Computed values

crystal, symmetry, theory, result
Ni₁₄IrZn intermetallic, "Amm2, no. 38", r2SCAN meta-GGA, plasma frequency 4.29 eV; rms Fermi velocity 2.60 ×10⁵ m/s; resistivity times mean free path 9.27 ×10⁻¹⁶ Ω m²; lowest plasma frequency 3.89 eV; highest plasma frequency 4.60 eV; resistivity times mean free path along best axis 8.37 ×10⁻¹⁶ Ω m²
MgFe₂Rh₃ intermetallic, "P4/mmm, no. 123", r2SCAN meta-GGA, plasma frequency 4.59 eV; rms Fermi velocity 9.63 ×10⁵ m/s; resistivity times mean free path 23.2 ×10⁻¹⁶ Ω m²; lowest plasma frequency 3.68 eV; highest plasma frequency 4.98 eV; resistivity times mean free path along best axis 19.4 ×10⁻¹⁶ Ω m²
ScNi3Ga2, P6/mmm, r2SCAN meta-GGA, plasma frequency 5.19 eV; rms Fermi velocity 5.47 ×10⁵ m/s; resistivity times mean free path 10.6 ×10⁻¹⁶ Ω m²; lowest plasma frequency 3.53 eV; highest plasma frequency 7.47 eV; resistivity times mean free path along best axis 5.73 ×10⁻¹⁶ Ω m²
strontium lanthanum manganese oxide (SrLaMnO₄), "I4mm, no. 107", r2SCAN+U, plasma frequency 1.76 eV; rms Fermi velocity 3.31 ×10⁵ m/s; resistivity times mean free path 69.1 ×10⁻¹⁶ Ω m²; lowest plasma frequency 0.41 eV; highest plasma frequency 2.14 eV; resistivity times mean free path along best axis 48.2 ×10⁻¹⁶ Ω m²
Rh₅Pt₄ intermetallic, "I4/mmm, no. 139", r2SCAN meta-GGA, plasma frequency 7.43 eV; rms Fermi velocity 4.28 ×10⁵ m/s; resistivity times mean free path 4.10 ×10⁻¹⁶ Ω m²; lowest plasma frequency 7.40 eV; highest plasma frequency 7.47 eV; resistivity times mean free path along best axis 3.96 ×10⁻¹⁶ Ω m²
MgZn2Ga3, Cmmm, r2SCAN meta-GGA, plasma frequency 9.64 eV; rms Fermi velocity 14.1 ×10⁵ m/s; resistivity times mean free path 7.80 ×10⁻¹⁶ Ω m²; lowest plasma frequency 9.33 eV; highest plasma frequency 9.85 eV; resistivity times mean free path along best axis 7.42 ×10⁻¹⁶ Ω m²
GdAs, Fm-3m, r2SCAN+rVV10, plasma frequency 1.60 eV; rms Fermi velocity 5.49 ×10⁵ m/s; resistivity times mean free path 109 ×10⁻¹⁶ Ω m²
Ti₂Co₂Zn intermetallic, "P4/mbm, no. 127", r2SCAN meta-GGA, plasma frequency 2.82 eV; rms Fermi velocity 2.16 ×10⁵ m/s; resistivity times mean free path 14.5 ×10⁻¹⁶ Ω m²; lowest plasma frequency 2.78 eV; highest plasma frequency 2.89 eV; resistivity times mean free path along best axis 13.4 ×10⁻¹⁶ Ω m²
Nb₂VW intermetallic, "P4/mmm, no. 123", r2SCAN meta-GGA, plasma frequency 4.39 eV; rms Fermi velocity 4.07 ×10⁵ m/s; resistivity times mean free path 12.4 ×10⁻¹⁶ Ω m²; lowest plasma frequency 4.32 eV; highest plasma frequency 4.53 eV; resistivity times mean free path along best axis 12.2 ×10⁻¹⁶ Ω m²
SrMg₁₀Ag₂ intermetallic, "Fmmm, no. 69", r2SCAN meta-GGA, plasma frequency 5.10 eV; rms Fermi velocity 6.55 ×10⁵ m/s; resistivity times mean free path 13.6 ×10⁻¹⁶ Ω m²; lowest plasma frequency 4.86 eV; highest plasma frequency 5.41 eV; resistivity times mean free path along best axis 12.9 ×10⁻¹⁶ Ω m²
BaRh₂Ga₉ intermetallic, "P6/mmm, no. 191", r2SCAN meta-GGA, plasma frequency 3.31 eV; rms Fermi velocity 7.40 ×10⁵ m/s; resistivity times mean free path 34.1 ×10⁻¹⁶ Ω m²; lowest plasma frequency 3.09 eV; highest plasma frequency 3.71 eV; resistivity times mean free path along best axis 28.3 ×10⁻¹⁶ Ω m²
BaCaZn₂ intermetallic, "P4/mmm, no. 123", r2SCAN meta-GGA, plasma frequency 4.54 eV; rms Fermi velocity 5.57 ×10⁵ m/s; resistivity times mean free path 14.6 ×10⁻¹⁶ Ω m²; lowest plasma frequency 4.22 eV; highest plasma frequency 4.70 eV; resistivity times mean free path along best axis 13.5 ×10⁻¹⁶ Ω m²
scandium hafnium nickel germanide (ScHf₂Ni₄Ge₄), "Immm, no. 71", r2SCAN meta-GGA, plasma frequency 2.41 eV; rms Fermi velocity 2.45 ×10⁵ m/s; resistivity times mean free path 25.0 ×10⁻¹⁶ Ω m²; lowest plasma frequency 1.84 eV; highest plasma frequency 2.65 eV; resistivity times mean free path along best axis 20.3 ×10⁻¹⁶ Ω m²
YbAuIn intermetallic, "P6̄2m, no. 189", r2SCAN meta-GGA, plasma frequency 3.49 eV; rms Fermi velocity 3.31 ×10⁵ m/s; resistivity times mean free path 15.2 ×10⁻¹⁶ Ω m²; lowest plasma frequency 3.02 eV; highest plasma frequency 4.28 eV; resistivity times mean free path along best axis 10.8 ×10⁻¹⁶ Ω m²
BaGa₂Al intermetallic, "Pnma, no. 62", r2SCAN meta-GGA, plasma frequency 2.37 eV; rms Fermi velocity 3.83 ×10⁵ m/s; resistivity times mean free path 36.2 ×10⁻¹⁶ Ω m²; lowest plasma frequency 1.58 eV; highest plasma frequency 3.41 eV; resistivity times mean free path along best axis 18.8 ×10⁻¹⁶ Ω m²
tantalum aluminum boride (Ta₄AlB₁₀), "P6/mmm, no. 191", r2SCAN meta-GGA, plasma frequency 6.08 eV; rms Fermi velocity 7.72 ×10⁵ m/s; resistivity times mean free path 10.8 ×10⁻¹⁶ Ω m²; lowest plasma frequency 5.02 eV; highest plasma frequency 6.55 eV; resistivity times mean free path along best axis 9.17 ×10⁻¹⁶ Ω m²
Ba₂PdPt₂ intermetallic, "C2/c, no. 15", r2SCAN meta-GGA, plasma frequency 1.90 eV; rms Fermi velocity 3.52 ×10⁵ m/s; resistivity times mean free path 53.0 ×10⁻¹⁶ Ω m²; lowest plasma frequency 1.37 eV; highest plasma frequency 2.26 eV; resistivity times mean free path along best axis 39.7 ×10⁻¹⁶ Ω m²
Pu2C3, I-43d, r2SCAN meta-GGA, plasma frequency 0.81 eV; rms Fermi velocity 0.94 ×10⁵ m/s; resistivity times mean free path 77.4 ×10⁻¹⁶ Ω m²
Ca11Re4O24, I41, r2SCAN meta-GGA, plasma frequency 0.38 eV; rms Fermi velocity 0.80 ×10⁵ m/s; resistivity times mean free path 324 ×10⁻¹⁶ Ω m²; lowest plasma frequency 0.37 eV; highest plasma frequency 0.39 eV; resistivity times mean free path along best axis 308 ×10⁻¹⁶ Ω m²
ScZr₅Ru₆ intermetallic, "Cmmm, no. 65", r2SCAN meta-GGA, plasma frequency 4.74 eV; rms Fermi velocity 7.73 ×10⁵ m/s; resistivity times mean free path 17.5 ×10⁻¹⁶ Ω m²; lowest plasma frequency 4.71 eV; highest plasma frequency 4.78 eV; resistivity times mean free path along best axis 17.3 ×10⁻¹⁶ Ω m²
MgCu₆Zn₅ intermetallic, "Cmmm, no. 65", r2SCAN meta-GGA, plasma frequency 8.14 eV; rms Fermi velocity 11.9 ×10⁵ m/s; resistivity times mean free path 9.11 ×10⁻¹⁶ Ω m²; lowest plasma frequency 7.76 eV; highest plasma frequency 8.77 eV; resistivity times mean free path along best axis 7.92 ×10⁻¹⁶ Ω m²
hafnium nitride (Hf₄N), "Pm3̄m, no. 221", r2SCAN meta-GGA, plasma frequency 4.14 eV; rms Fermi velocity 3.72 ×10⁵ m/s; resistivity times mean free path 11.7 ×10⁻¹⁶ Ω m²
YAgIn intermetallic, "P6₃/mmc, no. 194", r2SCAN meta-GGA, plasma frequency 5.12 eV; rms Fermi velocity 6.60 ×10⁵ m/s; resistivity times mean free path 12.9 ×10⁻¹⁶ Ω m²; lowest plasma frequency 4.26 eV; highest plasma frequency 6.51 eV; resistivity times mean free path along best axis 8.14 ×10⁻¹⁶ Ω m²
magnesium zirconium indium nitride (MgZr₄InN₂), "P6̄m2, no. 187", r2SCAN meta-GGA, plasma frequency 2.82 eV; rms Fermi velocity 3.20 ×10⁵ m/s; resistivity times mean free path 21.8 ×10⁻¹⁶ Ω m²; lowest plasma frequency 2.39 eV; highest plasma frequency 3.01 eV; resistivity times mean free path along best axis 20.3 ×10⁻¹⁶ Ω m²